According to r2SCAN+rVV10//rev-vdW-DF2, the elementary step CH3CH2I* → CH3CHI* + H* on I-covered Ir(111) with 4.8 preadsorbed I atoms per nm² (supercell area of 1.03 nm²) (remark: the same calculation in rev-vdW-DF2 missed its lab check on clean surfaces' barriers) has a forward activation barrier from the adsorbed reactant of 0.95 eV, a transition-state level on the energy profile, with the gas-phase reactant as zero of 0.19 eV and a change in transition-state energy from the clean surface, with both energies relative to the gas of 0.83 eV. At the r2SCAN+rVV10//rev-vdW-DF2 level, the elementary step HCOOH* → COOH* + H* on Cl-covered Ru(0001) with 5.9 preadsorbed Cl atoms per nm² (supercell area of 1.02 nm²) (remark: the same calculation in rev-vdW-DF2 missed its lab check on clean surfaces' barriers) shows a forward activation barrier from the adsorbed reactant of 0.76 eV, a reverse activation barrier from the separately adsorbed products of 1.04 eV and a change in transition-state energy from the clean surface, with both energies relative to the gas of 0.69 eV. At the r2SCAN+rVV10//rev-vdW-DF2 level, the reaction Rh(CH2CHCHCH2)(Cp)* → Rh(CH2CHCCH2)(Cp)* + H* on Rh(111) precovered with 10.2 O per nm² (supercell area of 1.57 nm²) (remark: the same calculation in rev-vdW-DF2 missed its lab check on clean surfaces' barriers; an adsorbate's ring lies on the surface, and has nearly left its metal; the slab's lower magnetic state isn't used) shows a forward activation barrier from the adsorbed reactant of 1.68 eV. According to r2SCAN+rVV10//rev-vdW-DF2, hydrogen loss from adsorbed cyclo[CH2CH2CH2CH2CH2CH2CHCH] forming cyclo[CH2CH2CH2CHCH2CH2CHCH]* and H* on Al/Cu-terminated θ-CuAl2(101) (remark: the same calculation in rev-vdW-DF2 missed its lab check) has a forward activation barrier from the adsorbed reactant of 1.63 eV and a transition-state level on the energy profile, with the gas-phase reactant as zero of 0.81 eV.